First-principles data

At the r2SCAN+rVV10 level, a (101) slab of tetragonal BMo2 (I4/mcm, no. 140) shows a workfunction of 4.1 eV.